Formula & Space group & Method & Remark & Total magnetic moment per atom [μB/atom] \\
\hline
C6 Sn2 Zr7 & #164 & DFT (r2SCAN) & - & 0.00 \\
C16 Sc7 W9 & #166 & DFT (r2SCAN) & - & 0.00 \\
Y4Pt2N & P4/mmm & DFT (r2SCAN) & - & 0.17 \\
C2 Ir1 La1 & #76 & DFT (r2SCAN) & - & 0.00 \\
Ba1 Ni1 O7 P2 & #2 & r²SCAN+U & - & 0.00 \\
NaBa$_4$C$_{12}$H$_8$ & #156 & r²SCAN+rVV10 & - & 0.00 \\
LaAcO2 & R-3m & DFT (r2SCAN) & - & 0.00 \\
Hf1 O3 Pb1 & #62 & DFT (PBEsol) & - & 0.00 \\
Sr9Ti6O20(O2) & P2/m & r²SCAN+U & - & 0.00 \\
Li1 Ni2 Si4 & #166 & DFT (r2SCAN) & - & 0.00 \\
Ba2Ga & Pnma & r²SCAN+rVV10 & the magnetic order is undecided & 0.15 \\
Al7 Ru5 Si1 & #107 & DFT (r2SCAN) & - & 0.00 \\